{"formula": "Pd2Si", "sg": "Fm-3m, #225", "case": "bismuth atom occupying a silicon lattice site, sublattice concentration 1/8", "xc": "HSE06 hybrid DFT", "density of states within about 0.4 eV of the Fermi level [states/eV per atom]": 0.440}
{"formula": "Ca4PdAg", "sg": "P4/mmm, #123", "xc": "r2SCAN meta-GGA", "density of states within about 0.4 eV of the Fermi level [states/eV per atom]": 0.536}
{"formula": "Pt3S2Se2Te2", "sg": "P3m1, #156", "xc": "optB88-vdW", "density of states within about 0.4 eV of the Fermi level [states/eV per atom]": 0.284}
{"formula": "Sr2CaInN", "sg": "P4/mmm", "xc": "TM", "density of states within about 0.4 eV of the Fermi level [states/eV per atom]": 0.855}